Simulation summary

| formula | case | theory | remark | result |
|---|---|---|---|---|
| clean C54 TiSi2(001) surface | surface Si atom (bonded to Si and 4 Ti, and to Zr of the adsorbate; 0.3 Å below the adsorbate-free surface's top heavy atom) beside intact adsorbed Zr(NMe2)4, surface concentration Γ = 0.64 nm⁻² | r²SCAN+rVV10 | the thin slab distorts; the surface is metastable, as it has a lower form; a bond of the surface opens | Si–Si bond length 2.38 Å; smallest bond length d(Si–Ti) 2.43 Å; largest bonded Si–Ti distance 2.69 Å; distance from surface Si to the bonded Zr atom of the adsorbate 2.69 Å |
| bare Si0.5Ge0.5(100), with buckled dimers (p(2×2)) | surface Si atom (bonded to Si and 2 Ge, and to O of the adsorbate; 0.6 Å below the adsorbate-free surface's top heavy atom) beside reacted AlMe2(OiPr) (split into C4H10AlO (on Ge and Si) and CH3 (on Si)), coverage 0.82 per nm² | r²SCAN+rVV10 | one random arrangement of the alloy; other products may be lower | Si–Si bond length 2.38 Å; smallest bond length d(Si–Ge) 2.42 Å; largest bonded Si–Ge distance 2.50 Å; distance from surface Si to the bonded O atom of the adsorbate 1.81 Å |